First-principles data

[DFT-r2SCAN] rhombohedral RhCaBa3O6 in R-3c, no. 167: magnetic moment per atom = 0.1 Bohr magnetons per atom
[DFT-r2SCAN] tetragonal UCuBa2O6 in I4/m, no. 87: magnetic moment per atom = 0.0 Bohr magnetons per atom
[r²SCAN+U] trigonal CrYSbO6 in P-31c, no. 163: magnetic moment per atom = 0.2 Bohr magnetons per atom
[DFT-r2SCAN] AgCrSnS4 in Imma: magnetic moment per atom = 0.0 Bohr magnetons per atom
[r²SCAN+U] MnGeO4 in Cmmm: magnetic moment per atom = 0.0 Bohr magnetons per atom
[r²SCAN+U] beta-MoFeO4: magnetic moment per atom = 0.0 Bohr magnetons per atom
[r²SCAN+rVV10] orthorhombic La3GeS6 in Cmc21, no. 36: magnetic moment per atom = 0.0 Bohr magnetons per atom
[DFT-r2SCAN] AuCrSe4 in P2/m: magnetic moment per atom = 0.0 Bohr magnetons per atom
[DFT-r2SCAN] GdBi2O4Cl in P4/mmm: magnetic moment per atom = 0.0 Bohr magnetons per atom
[DFT-r2SCAN] orthorhombic NiCeC2 in Amm2, no. 38: magnetic moment per atom = 0.0 Bohr magnetons per atom
[r²SCAN+rVV10] rhombohedral CeRbTe2 in R-3m, no. 166: magnetic moment per atom = 0.0 Bohr magnetons per atom
[r²SCAN+U] FeAlF6 in R-3: magnetic moment per atom = 0.0 Bohr magnetons per atom
[DFT-r2SCAN] monoclinic UCuO4 in P21/c, no. 14: magnetic moment per atom = 0.0 Bohr magnetons per atom
[DFT-r2SCAN] rhombohedral CrScN2 in R-3m, no. 166: magnetic moment per atom = 0.0 Bohr magnetons per atom
[DFT-r2SCAN] La3BeCrS7 in P63: magnetic moment per atom = 0.0 Bohr magnetons per atom
[DFT-r2SCAN] Sc3S in Cmcm: magnetic moment per atom = 0.0 Bohr magnetons per atom
[r²SCAN+U] Sr2YFe3O8 in P4/mmm: magnetic moment per atom = 0.0 Bohr magnetons per atom
[DFT-r2SCAN] cubic In2Ca6O in Fm-3m, no. 225: magnetic moment per atom = 0.2 Bohr magnetons per atom
[r²SCAN+U] monoclinic V4Mn3CaO12 in C2/m, no. 12: magnetic moment per atom = 0.9 Bohr magnetons per atom
[DFT-r2SCAN] Cr2GeC MAX phase: magnetic moment per atom = 0.0 Bohr magnetons per atom
[r²SCAN+U] triclinic NbMnO3 in P-1, no. 2: magnetic moment per atom = 0.0 Bohr magnetons per atom
[r²SCAN+U] alpha-CrPO4: magnetic moment per atom = 0.0 Bohr magnetons per atom
[DFT-r2SCAN] Na4NpO5 in I4/m: magnetic moment per atom = 0.0 Bohr magnetons per atom
[r²SCAN+rVV10] hexagonal W3VSe8 in P-6m2, no. 187: magnetic moment per atom = 0.1 Bohr magnetons per atom